[GGA-PBEsol] Ni2GeSi in Pmm2, no. 25: wavenumber of the lowest-lying optical phonon at the Brillouin zone centre (negative if imaginary) = 146.9 cm⁻¹
[MACE-MPA-0 (machine-learned potential)] yttrium orthoniobate in P2/c, no. 13: wavenumber of the lowest-lying optical phonon at the Brillouin zone centre (negative if imaginary) = 128.4 cm⁻¹
[EAM (force field)] W5Re2 in C2/m, no. 12: wavenumber of the lowest-lying optical phonon at the Brillouin zone centre (negative if imaginary) = 87.49 cm⁻¹
[SevenNet-0 (machine-learned potential)] magnesium metasilicate in C2/m, no. 12: wavenumber of the lowest-lying optical phonon at the Brillouin zone centre (negative if imaginary) = 135.9 cm⁻¹
[SevenNet-l3i5 (machine-learned potential)] ReCoP in Pnma, no. 62: wavenumber of the lowest-lying optical phonon at the Brillouin zone centre (negative if imaginary) = 67.94 cm⁻¹
[PET-MAD-S 1.6+D3(BJ) (machine-learned potential)] SnZnSe2 in R3m, no. 160: wavenumber of the lowest-lying optical phonon at the Brillouin zone centre (negative if imaginary) = 39.70 cm⁻¹
[EAM (force field)] CoNiAl2 in P21, no. 4: wavenumber of the lowest-lying optical phonon at the Brillouin zone centre (negative if imaginary) = 127.8 cm⁻¹
[GGA-PBEsol] Ga2AlAs3 in Cmc21: wavenumber of the lowest-lying optical phonon at the Brillouin zone centre (negative if imaginary) = 52.54 cm⁻¹
[LDA] Sr2CaF6 in P-3m1, no. 164: wavenumber of the lowest-lying optical phonon at the Brillouin zone centre (negative if imaginary) = 85.00 cm⁻¹, average high-frequency dielectric constant = 2.345
[PET-MAD-S 1.6 (machine-learned potential)] AgCuAl in Imm2, no. 44 (remark: doubtful): wavenumber of the lowest-lying optical phonon at the Brillouin zone centre (negative if imaginary) = 149.3 cm⁻¹
[GGA-PBEsol] FeCo2Ni in P4/mmm: wavenumber of the lowest-lying optical phonon at the Brillouin zone centre (negative if imaginary) = 145.3 cm⁻¹
[GGA-PBEsol] In4GaP2As3 in R3m, no. 160: wavenumber of the lowest-lying optical phonon at the Brillouin zone centre (negative if imaginary) = 32.93 cm⁻¹
[GGA-PBE] NbRu3Al2 in P-3m1: wavenumber of the lowest-lying optical phonon at the Brillouin zone centre (negative if imaginary) = 164.2 cm⁻¹
[GGA-PBEsol] TiMoN in Imma, no. 74: wavenumber of the lowest-lying optical phonon at the Brillouin zone centre (negative if imaginary) = 130.6 cm⁻¹
[GGA-PBE] CuGaSSe in P3m1: wavenumber of the lowest-lying optical phonon at the Brillouin zone centre (negative if imaginary) = 51.32 cm⁻¹
[PET-OMat-S (machine-learned potential)] Be3ZnS2Se2 in R3m: wavenumber of the lowest-lying optical phonon at the Brillouin zone centre (negative if imaginary) = 67.07 cm⁻¹
[GGA-PBEsol] β-tritin tetranitride: wavenumber of the lowest-lying optical phonon at the Brillouin zone centre (negative if imaginary) = 13.90 cm⁻¹
[GGA-PBEsol] Nb2AsP in Imm2: wavenumber of the lowest-lying optical phonon at the Brillouin zone centre (negative if imaginary) = 160.0 cm⁻¹
[SevenNet-l3i5 (machine-learned potential)] NaLiAl2O4 in C2/m: wavenumber of the lowest-lying optical phonon at the Brillouin zone centre (negative if imaginary) = 184.3 cm⁻¹
[rigid-ion Morse (force field)] titanium orthosilicate in I41md, no. 109: wavenumber of the lowest-lying optical phonon at the Brillouin zone centre (negative if imaginary) = -48.74 cm⁻¹
[PBE+D3(BJ)] Sb4Se3Te3 in Pmn21: wavenumber of the lowest-lying optical phonon at the Brillouin zone centre (negative if imaginary) = 14.79 cm⁻¹
[GGA-PBE] In3Sn2 in C2/m, no. 12: wavenumber of the lowest-lying optical phonon at the Brillouin zone centre (negative if imaginary) = 27.03 cm⁻¹
[PET-MAD-S 1.6 (machine-learned potential)] CuInSSe in R3m: wavenumber of the lowest-lying optical phonon at the Brillouin zone centre (negative if imaginary) = 32.85 cm⁻¹
[GGA-PBE] Mg4CdS5 in R3m: wavenumber of the lowest-lying optical phonon at the Brillouin zone centre (negative if imaginary) = 37.14 cm⁻¹
[GGA-PBE] YSc2N3 in P-3m1: wavenumber of the lowest-lying optical phonon at the Brillouin zone centre (negative if imaginary) = 143.7 cm⁻¹
[PET-OMat-S+D3(BJ) (machine-learned potential)] MgZnCl4 in C2/m, no. 12: wavenumber of the lowest-lying optical phonon at the Brillouin zone centre (negative if imaginary) = 55.00 cm⁻¹
[SevenNet-l3i5 (machine-learned potential)] Ta2AsP in P-6m2: wavenumber of the lowest-lying optical phonon at the Brillouin zone centre (negative if imaginary) = 122.3 cm⁻¹
[GGA-PBEsol] InGaSb2 in P3m1, no. 156: wavenumber of the lowest-lying optical phonon at the Brillouin zone centre (negative if imaginary) = 30.03 cm⁻¹
[PBE+D3(BJ)] WMoSe2Te2 in Pmn21, no. 31: wavenumber of the lowest-lying optical phonon at the Brillouin zone centre (negative if imaginary) = 19.88 cm⁻¹
[MACE-MPA-0+D3(BJ) (machine-learned potential)] MnBi2Se2Te2 in R3m, no. 160: wavenumber of the lowest-lying optical phonon at the Brillouin zone centre (negative if imaginary) = 32.65 cm⁻¹
[MACE-MPA-0+D3(BJ) (machine-learned potential)] In6Te2Se3S in Cm: wavenumber of the lowest-lying optical phonon at the Brillouin zone centre (negative if imaginary) = 37.26 cm⁻¹
[GGA-PBEsol] NbMo2 in Fmmm, no. 69: wavenumber of the lowest-lying optical phonon at the Brillouin zone centre (negative if imaginary) = 150.2 cm⁻¹